DFT results

At the DFT-PBEsol level, the (211) surface of C15 HfNi2 in Fd-3m (no spin) shows a surface energy σ of 2.41 J m-2.
According to DFT-r2SCAN, a (100) slab of Ge11SiN16 in Pm, No. 6 (remark: may be polar) has a surface energy σ of 2.04 J m-2.
At the DFT-r2SCAN level, the (100) surface of Ca3Al2O6 in I4/mmm shows a surface energy σ of 1.12 J m-2.
According to DFT-r2SCAN, a (201) slab of MnPd5Si in P4/mmm, No. 123 has a surface energy σ of 1.71 J m-2.
At the r2SCAN+rVV10 level, the (10-10) surface of AlSbO3 in R3m shows a surface energy σ of 1.17 J m-2.
According to DFT-r2SCAN, a (101) slab of Mg4PtCu in I422, No. 97 has a surface energy σ of 1.11 J m-2.
According to r2SCAN+rVV10, the (102) surface of SrCaGe in Pnma has a surface energy σ of 0.87 J m-2.
According to r2SCAN+rVV10, a (10-17) slab of Li2MnBr6 in R-3, No. 148 has a surface energy σ of 0.19 J m-2.